| compound | symmetry | case | method | result |
|---|---|---|---|---|
| Tl$_{2}$SiCl$_{6}$ | Fm$\bar{3}$m, No. 225 | - | N12 | polycrystalline Poisson's ratio ν (Hill average) 0.382; longitudinal sound velocity v$_{l}$ (polycrystalline) 1.827 km s⁻¹; transverse wave speed c$_{T}$ in a polycrystalline solid 0.799 km s⁻¹; Debye temperature from elastic constants 90.69 K |
| Ti$_{2}$FeIr$_{2}$PdAl$_{2}$ | P$\bar{4}$m2, No. 115 | - | optB88-vdW | magnetic moment per atom 0.07 μ_B/atom |
| WPtMo$_{2}$S$_{8}$ | P$\bar{6}$m2, No. 187 | - | LDA (VWN) | DOS near E$_{F}$ (about ±0.4 eV) 0.241 states/eV per atom |
| Sr2BN2Br | R-3m | - | DFT (r2SCAN) | cell volume per atom 21.8 A^3/atom |
| AgIn$_{2}$Sn | Cm, No. 8 | - | DFT (LDA) | calculated band gap 0.00 eV |
| CaAuSi | P4/nmm, No. 129 | - | DFT-PBEsol | ρ$_{0λ}$ within the basal plane 13.51 10⁻¹⁶ Ω m²; ρ$_{0λ}$ along c 27.94 10⁻¹⁶ Ω m²; polycrystalline Poisson's ratio ν (Hill average) 0.291; longitudinal sound velocity v$_{l}$ (polycrystalline) 3.997 km s⁻¹; transverse wave speed c$_{T}$ in a polycrystalline solid 2.170 km s⁻¹; Debye temperature from elastic constants 260.8 K |
| Hf$_{4}$FeNi | P4/mmm, No. 123 | constrained to the Ti$_{4}$FeNi lattice | hybrid DFT (HSE06) | calculated band gap 0.00 eV |
| Li$_{2}$MoOF$_{5}$ | Cm, No. 8 | - | MVS | highest spin magnetic moment among all atomic sites 0.942 μ_B |